Simulation summary

ReO3-type tungsten trioxide, neutral O vacancy defect, 32-atom supercell by PBE (remark: doubtful: the moment doesn't fit the electron count, so bands are partly filled on this k-mesh) => net magnetic moment of the simulation cell (spin only) 0.667 μB, largest on-site spin moment 0.063 μB
Al₂InP₃ (#156), Pb at the Al position (site 2 of 2), 1 of 8 replaced by B3LYP (remark: doubtful) => net magnetic moment of the simulation cell (spin only) 0.500 μB, largest on-site spin moment 0.059 μB
Li5TaO5 (C2/m), neutral Ta interstitial, 33-atom cell by WC (remark: doubtful) => net magnetic moment of the simulation cell (spin only) 0.416 μB, largest on-site spin moment 0.165 μB
ordered Sn₀.₁₂₅Ge₀.₈₇₅ (#121), Mn at the Sn position, 1 of 4 replaced by PBE (remark: doubtful: the moment doesn't fit the electron count, so bands are partly filled on this k-mesh) => net magnetic moment of the simulation cell (spin only) 3.113 μB, largest on-site spin moment 3.285 μB
β-indium monoselenide, neutral In vacancy defect, 32-atom supercell by r2SCAN+D4 (remark: doubtful: the moment doesn't fit the electron count, so bands are partly filled on this k-mesh) => net magnetic moment of the simulation cell (spin only) 0.557 μB, largest on-site spin moment 0.043 μB
wurtzite aluminum nitride, C at the N position, 1 of 18 replaced by PW91 (remark: doubtful) => net magnetic moment of the simulation cell (spin only) 1 μB
HfZr3O8 (Pmm2), Y substituting for Zr (site 2 of 2), 1 in 6 by PBEsol (remark: doubtful) => net magnetic moment of the simulation cell (spin only) 0.415 μB, largest on-site spin moment 0.066 μB
normal spinel cobalt gallate, neutral interstitial Li, 28-atom supercell by PBEsol (remark: doubtful: the moment doesn't fit the electron count, so bands are partly filled on this k-mesh) => net magnetic moment of the simulation cell (spin only) 0.875 μB, largest on-site spin moment 2.413 μB
Ta₂O₅ (tantalum pentoxide) (#65), N at the O position (site 3 of 3), 5% N-doped, under +0.8% (001) epitaxial strain by PBEsol => net magnetic moment of the simulation cell (spin only) 1 μB, largest on-site spin moment 0.501 μB
VMoS₂Se₂ (#187), Cl at the S position, with 12.5% chlorine by PBE+D3(BJ) => net magnetic moment of the simulation cell (spin only) 0.006 μB, largest on-site spin moment 0.001 μB
BSbO4 (I41/amd), Mo substituting for Sb, 25% Mo by r2SCAN => net magnetic moment of the simulation cell (spin only) 1 μB
4H-silicon carbide, N at the C position (site 2 of 2), with 6.25% nitrogen by PBE (remark: doubtful) => net magnetic moment of the simulation cell (spin only) 0.187 μB, largest on-site spin moment 0.012 μB